Relaxed structures from a DFT study of an extra H atom in amorphous Ti42C17N41

They can include metastable forms, forms that only their symmetry keeps from distorting, and reference structures, such as a clean host or a free molecule. Many lattices were held, and may come from another functional. Learned potentials proposed many of the starting structures, and made any amorphous part.

A cell of the glass with one added H atom (20 C, 1 H, 50 N and 50 Ti atoms), relaxed in r2SCAN:
121
Lattice="10.8793 0.173 -0.1257 0.1736 10.8803 -0.1732 -0.1271 -0.1739 11.0899" pbc="T T T"
N 8.45 1.108 0.132
Ti 3.762 5.279 0.116
N 0.322 0.535 0.203
N 5.9 2.223 0.302
H 0.245 3.023 0.5
Ti 1.374 6.977 0.549
N 1.872 8.923 0.524
Ti 3.949 2.402 0.581
N 5.622 5.936 0.679
Ti 2.348 10.889 0.734
Ti 6.306 7.738 0.798
Ti 6.429 4.189 0.892
Ti 9.304 7.709 0.864
N 9.642 9.599 0.852
N 6.625 10.097 0.915
C 9.446 5.172 1.109
Ti 6.994 1.21 1.532
Ti 9.86 0.47 1.566
N 3.035 6.477 1.633
N 4.012 10.35 1.632
C 4.215 3.973 1.812
Ti 3.338 8.484 1.858
N 2.417 1.775 1.999
C 10.347 5.023 2.145
N 0.25 7.384 2.178
N 7.874 7.42 2.227
N 0.773 4.666 2.488
C 8.48 2.238 2.621
Ti 4.746 5.945 2.574
N 5.236 7.955 2.59
Ti 5.709 9.929 2.633
Ti 8.304 5.665 2.78
N 5.504 1.15 2.977
Ti 2.47 3.388 3.02
N 6.643 4.666 3.077
C 10.685 7.781 3.201
N 9.419 2.68 3.258
N 10.485 10.948 3.338
Ti 3.503 0.743 3.406
Ti 5.445 2.995 3.431
Ti 1.821 6.551 3.351
N 2.496 8.445 3.579
N 7.368 10.199 3.77
Ti 7.849 8.279 4.027
Ti 10.642 4.713 4.179
Ti 1.069 9.595 4.231
N 3.77 2.646 4.374
N 4.659 10.12 4.433
C 3.714 6.103 4.52
Ti 10.843 1.73 4.575
N 1.268 3.182 4.683
N 8.838 5.983 4.696
Ti 4.843 8.092 4.691
N 1.892 0.343 4.896
Ti 8.898 10.704 4.865
Ti 5.925 0.585 5.135
Ti 7.198 4.502 5.125
N 0.994 5.916 5.133
N 6.482 2.61 5.181
Ti 10.359 7.397 5.245
N 6.607 7.556 5.175
C 4.532 5.514 5.379
N 9.155 8.977 5.453
Ti 2.422 2.07 5.803
N 10.216 3.778 5.909
N 9.77 1.14 6.024
Ti 2.308 7.217 6.047
N 1.004 8.73 5.964
Ti 3.461 10.352 6.023
C 5.429 5.063 6.215
Ti 4.856 3.024 6.377
C 8.976 3.783 6.441
N 7.239 0.303 6.501
N 4.301 1.053 6.549
Ti 1.235 4.46 6.572
Ti 7.961 6.766 6.579
C 4.165 8.333 6.618
Ti 7.623 2.258 6.874
N 2.94 3.382 7.208
C 8.086 4.633 7.156
Ti 10.532 2.314 7.447
C 9.878 7.201 7.399
Ti 10.68 9.352 7.385
N 2.149 6.096 7.53
C 3.579 8.942 7.655
C 1.677 1.049 7.891
N 7.043 8.175 7.88
Ti 7.46 10.039 7.891
N 5.81 2.692 8.094
Ti 6.263 4.848 8.248
C 6.638 6.971 8.23
C 0.544 0.359 8.433
C 0.325 4.219 8.412
Ti 3.604 1.752 8.456
N 8.683 2.109 8.643
Ti 2.784 4.632 8.778
Ti 0.599 6.548 8.819
Ti 4.624 7.334 8.818
N 1.039 8.524 8.824
Ti 2.35 9.991 8.8
N 9.233 9.76 8.98
Ti 8.901 4.104 9.067
Ti 8.804 7.752 9.08
N 4.491 5.463 9.2
N 6.435 10.639 9.334
C 0.295 3.297 9.435
Ti 9.62 0.759 9.698
Ti 6.849 2.124 9.711
Ti 1.358 1.63 10.02
N 3.131 3.112 10.137
N 7.199 4.023 10.062
N 1.954 5.732 10.226
N 10.395 7.291 10.346
N 3.111 0.366 10.358
N 4.762 8.264 10.512
C 10.658 3.681 10.647
Ti 0.119 9.099 10.568
N 7.729 7.795 10.696
Ti 7.895 9.879 10.708
Ti 4.988 10.136 10.662
C 9.706 4.644 10.887

A cell of the glass with one added H atom (20 C, 1 H, 50 N and 50 Ti atoms), relaxed in r2SCAN:
121
Lattice="10.9506 0.1776 0.0427 0.1774 10.6365 -0.1664 0.0452 -0.1648 11.0493" pbc="T T T"
Ti 6.338 2 0.255
N 10.795 3.167 0.357
Ti 4.364 10.372 0.382
N 10.545 0.591 0.504
N 2.386 1.023 0.462
N 6.725 6.105 0.644
N 0.536 8.409 0.734
N 8.608 8.939 0.655
N 4.171 4.184 0.929
Ti 7.922 4.455 0.961
N 5.857 8.851 1.108
Ti 9.146 1.988 1.181
N 1.157 5.825 1.151
Ti 3.74 2.32 1.379
Ti 0.921 1.836 1.519
N 3.993 6.811 1.612
Ti 10.026 9.862 1.563
Ti 10.671 4.7 1.658
N 5.303 0.955 1.781
Ti 7.68 7.388 1.831
N 7.122 2.769 1.867
Ti 2.788 5.057 2.004
Ti 7.078 10.296 1.99
Ti 5.451 5.507 2.103
N 9.203 6.218 2.091
Ti 0.147 7.132 2.327
N 3.491 9.868 2.372
N 8.748 0.588 2.632
C 2.404 3.005 2.747
N 9.216 3.565 2.651
C 6.689 3.763 2.724
Ti 4.603 8.354 2.748
C 1.214 3.749 2.905
Ti 1.761 9.377 3.198
N 0.594 0.95 3.334
N 6.621 6.505 3.308
N 10.592 9.041 3.34
N 7.617 8.909 3.446
Ti 4.448 0.618 3.582
C 3.342 2.292 3.553
N 4.013 5.011 3.635
Ti 8.159 5.109 3.583
C 1.819 7.177 3.594
Ti 7.827 1.993 3.749
C 0.584 4.812 3.693
H 8.544 9.149 3.81
Ti 10.489 3.165 4.082
C 6.558 9.596 4.099
C 0.981 6.132 4.204
C 2.909 7.862 4.214
C 6.563 0.37 4.288
Ti 5.072 3.42 4.3
Ti 10.182 0.135 4.516
N 5.499 8.836 4.583
C 5.992 1.58 4.709
Ti 1.927 1.213 4.895
Ti 3.194 6 5.011
N 9.263 1.849 5.108
N 1.399 10.002 5.06
Ti 6.434 6.899 5.257
Ti 0.54 8.06 5.373
C 9.056 4.687 5.524
C 7.668 5.098 5.588
N 3.673 0.428 5.652
C 0.848 2.727 5.724
Ti 3.741 9.145 5.688
Ti 11.047 5.219 5.892
N 4.785 6.377 6.101
N 4.84 3.56 6.229
N 10.181 9.72 6.168
Ti 5.027 1.589 6.534
N 0.834 1.689 6.742
N 2.139 5.232 6.687
N 10.495 7.014 6.781
N 7.406 7.805 6.807
Ti 9.841 2.68 6.88
N 1.912 8.418 7.022
Ti 6.691 3.95 7.134
Ti 8.64 6.139 7.138
Ti 0.873 10.254 7.114
N 6.676 0.785 7.363
Ti 1.61 3.437 7.496
Ti 3.963 4.797 7.486
Ti 9.37 8.656 7.537
N 4.676 8.957 7.456
C 6.937 2.033 7.581
Ti 6.604 9.597 7.703
Ti 1.368 6.699 7.849
N 10.861 4.28 7.852
Ti 5.337 7.084 7.89
N 8.297 4.479 8.343
N 9.613 1.545 8.504
N 5.604 5.025 8.518
Ti 3.125 8.841 8.562
N 3.155 3.323 8.688
N 8.19 9.593 8.814
C 3.449 6.695 8.916
N 1.797 -0.097 8.971
N 10.749 9.184 9.033
N 8.9 6.76 9.209
Ti 8.25 2.761 9.354
Ti 10.042 5.106 9.37
C 4.648 0.693 9.528
Ti 2.803 1.509 9.526
N 6.261 7.515 9.544
N 0.542 6.319 9.626
C 5.655 10.271 9.638
Ti 9.425 0.176 9.73
Ti 7.119 5.674 9.674
N 3.55 5.905 10.041
Ti 4.671 3.924 10.071
Ti 10.134 7.898 10.244
C 4.558 1.815 10.436
Ti 7.053 9.027 10.384
N 6.733 3.609 10.485
N 8.035 1.102 10.743
N 3.126 8.662 10.655
Ti 1.491 9.922 10.651
C 9.738 3.648 10.886
Ti 1.929 6.885 10.887
Ti 4.725 7.417 10.911

A cell of the glass after its guest was taken out (20 C, 50 N and 50 Ti atoms), relaxed in r2SCAN:
120
Lattice="10.9506 0.1776 0.0427 0.1774 10.6365 -0.1664 0.0452 -0.1648 11.0493" pbc="T T T"
Ti 6.334 1.99 0.269
N 10.803 3.176 0.363
Ti 4.356 10.383 0.375
N 10.547 0.594 0.501
N 2.38 1.026 0.458
N 6.757 6.115 0.664
N 0.513 8.399 0.704
N 8.594 8.973 0.664
N 4.195 4.194 0.929
Ti 7.925 4.457 0.962
N 5.828 8.869 1.089
Ti 9.159 1.994 1.178
N 1.174 5.834 1.158
Ti 3.736 2.332 1.367
Ti 0.923 1.845 1.528
N 4.011 6.817 1.617
Ti 10.041 9.859 1.575
Ti 10.679 4.707 1.668
N 5.281 0.973 1.771
N 7.124 2.778 1.872
Ti 7.707 7.438 1.886
Ti 2.815 5.071 1.997
Ti 7.163 10.269 2.006
Ti 5.489 5.518 2.107
N 9.237 6.245 2.123
Ti 0.16 7.131 2.329
N 3.503 9.861 2.377
N 8.796 0.63 2.634
C 2.416 3.024 2.743
N 9.227 3.578 2.654
C 6.702 3.779 2.728
Ti 4.625 8.336 2.73
C 1.231 3.768 2.903
Ti 1.795 9.361 3.246
N 6.643 6.525 3.329
N 7.621 8.959 3.34
N 10.661 9.042 3.322
N 0.577 0.988 3.35
Ti 4.435 0.63 3.547
C 3.332 2.292 3.553
N 4.028 5.015 3.639
Ti 8.186 5.124 3.59
C 1.834 7.177 3.625
Ti 7.83 2.006 3.736
C 0.592 4.812 3.698
Ti 10.507 3.138 4.075
C 6.641 9.562 4.097
C 6.556 0.351 4.245
C 0.971 6.142 4.216
C 2.956 7.86 4.204
Ti 5.081 3.42 4.296
Ti 10.121 0.1 4.489
N 5.563 8.812 4.59
C 5.994 1.558 4.688
Ti 1.909 1.198 4.912
Ti 3.194 5.995 5.008
N 9.255 1.854 5.108
N 1.343 10.006 5.073
Ti 6.432 6.877 5.277
Ti 0.461 8.058 5.363
C 9.048 4.68 5.536
N 3.677 0.391 5.64
C 7.661 5.087 5.594
C 0.846 2.731 5.727
Ti 3.843 9.114 5.675
Ti 11.034 5.21 5.891
N 4.771 6.378 6.112
N 4.843 3.552 6.223
N 10.128 9.707 6.156
Ti 5.03 1.574 6.517
N 0.83 1.692 6.749
N 2.132 5.228 6.686
N 10.465 7.007 6.779
N 7.39 7.781 6.835
Ti 9.836 2.671 6.868
N 1.883 8.398 7.006
Ti 6.684 3.939 7.143
Ti 8.63 6.128 7.148
Ti 0.842 10.241 7.107
N 6.673 0.774 7.362
Ti 1.596 3.438 7.503
Ti 3.959 4.787 7.484
Ti 9.351 8.652 7.54
N 4.673 8.946 7.473
C 6.923 2.023 7.586
Ti 6.599 9.592 7.721
Ti 1.349 6.692 7.837
N 10.848 4.286 7.854
Ti 5.329 7.074 7.901
N 8.285 4.477 8.35
N 9.608 1.543 8.499
N 5.596 5.021 8.523
Ti 3.099 8.834 8.543
N 3.148 3.319 8.681
N 8.182 9.588 8.827
C 3.433 6.689 8.917
N 1.786 -0.098 8.952
N 10.742 9.186 9.021
N 8.882 6.751 9.231
Ti 8.247 2.757 9.357
Ti 10.034 5.107 9.379
C 4.639 0.69 9.524
Ti 2.801 1.502 9.518
N 0.523 6.323 9.619
N 6.245 7.512 9.554
C 5.654 10.274 9.647
Ti 9.417 0.176 9.73
Ti 7.118 5.679 9.694
N 3.534 5.903 10.043
Ti 4.678 3.919 10.072
Ti 10.118 7.913 10.247
C 4.562 1.823 10.421
Ti 7.033 9.02 10.399
N 6.737 3.61 10.495
N 3.106 8.666 10.64
Ti 1.48 9.928 10.632
N 8.04 1.118 10.739
C 9.746 3.654 10.889
Ti 1.901 6.886 10.87
Ti 4.697 7.434 10.894

A cell of the glass with one added H atom (20 C, 1 H, 50 N and 50 Ti atoms), relaxed in r2SCAN:
121
Lattice="11.472 -0.1174 -0.0267 -0.1136 10.5788 -0.0063 -0.0261 -0.0062 10.5821" pbc="T T T"
Ti 2.185 4.321 0.016
Ti 10.578 0.88 0.171
Ti 2.34 7.384 0.208
N 6.348 9.109 0.435
N 6.464 6.049 0.52
N 8.591 0.158 0.809
N 0.898 0.875 0.844
Ti 11.138 6.02 0.806
N 3.822 3.484 0.892
N 6.32 2.023 0.959
N 9.085 5.016 0.981
N 10.006 7.605 1.129
Ti 5.273 7.564 1.345
C 4.218 0.138 1.45
Ti 6.622 0.126 1.538
N 10.174 2.393 1.454
Ti 5.169 4.903 1.644
N 3.616 6.264 1.585
Ti 8.693 8.865 1.769
N 1.384 3.975 1.872
N 1.17 6.938 1.861
C 3.928 9.316 1.9
Ti 1.991 10.314 1.889
C 5.564 2.193 2.051
Ti 7.783 5.986 2.21
C 4.63 1.162 2.446
Ti 0.652 2.272 2.392
Ti 9.258 0.975 2.642
Ti 9.816 3.951 2.743
N 5.726 3.338 2.787
Ti 3.17 3.414 2.78
C 3.388 5.594 2.798
Ti 11.181 7.883 2.834
N 10.018 9.683 2.893
N 5.883 6.2 3.03
Ti 2.731 7.589 3.003
N 10.742 5.823 3.104
C 4.616 8.804 3.079
C 2.287 1.496 3.277
N 8.218 7.544 3.301
N 1.28 9.206 3.307
Ti 1.144 5.226 3.442
C 7.369 10.317 3.397
C 3.689 1.448 3.631
N 8.301 4.87 3.777
N 8.852 2.42 3.94
N 11.416 3.337 4.03
Ti 6.28 7.85 4.103
Ti 6.978 3.502 4.265
Ti 11.282 10.262 4.327
Ti 5.292 0.039 4.39
C 4.023 8.674 4.389
Ti 9.393 6.272 4.524
Ti 4.63 5.666 4.627
Ti 8.864 8.965 4.597
N 1.796 6.701 4.68
C 6.995 9.755 4.702
C 2.952 4.152 4.927
N 10.924 8.148 4.898
N 6.208 1.762 4.963
Ti 7.974 1.103 5.169
Ti 1.196 2.38 5.244
Ti 1.584 8.506 5.27
Ti 4.49 2.499 5.502
Ti 9.982 3.393 5.501
N 5.725 4.286 5.52
N 9.819 -0.009 5.638
N 1.202 0.151 5.783
N 5.711 7.075 5.815
N 10.381 5.328 6.005
N 8.654 7.525 6.117
N 4.549 0.171 6.242
C 2.575 3.69 6.255
Ti 4.507 8.611 6.399
N 8.209 3.026 6.46
Ti 2.337 5.833 6.498
N 11.199 2.357 6.612
C 2.742 2.35 6.708
Ti 10.551 7.515 6.724
C 9.062 0.207 6.82
Ti 2.718 0.389 7.003
C 11.11 5.305 7.076
C 2.629 8.355 7.126
Ti 11.172 0.344 7.2
Ti 6.67 4.039 7.194
N 1.416 7.63 7.205
H 8.507 9.86 7.212
Ti 7.065 7.402 7.286
N 5.411 2.745 7.848
Ti 5.535 0.461 7.862
N 6.02 9.051 7.888
N 3.734 5.576 7.955
N 10.712 9.017 7.997
Ti 8.678 1.946 8.07
N 6.538 5.719 8.228
Ti 3.538 3.513 8.296
N 1.284 0.36 8.43
Ti 0.31 3.217 8.443
Ti 0.667 5.978 8.7
Ti 1.101 8.926 8.717
C 2.629 5.588 8.808
N 7.209 0.912 8.905
N 4.03 0.481 8.992
N 8.274 7.546 9.075
N 10.369 1.921 9.154
N 7.975 3.619 9.282
N 2.007 2.795 9.407
Ti 7.277 9.429 9.399
Ti 4.922 5.883 9.503
Ti 6.375 2.551 9.665
Ti 7.816 5.715 9.786
Ti 9.924 8.256 9.8
Ti 2.275 0.884 9.895
N 0.363 7.454 9.907
N -0.038 4.57 9.98
N 4.257 7.565 10.108
Ti 4.244 9.529 10.28
Ti 9.737 3.549 10.433
C 4.414 3.921 10.354
N 2.197 9.356 10.426
C 9.06 9.921 10.444
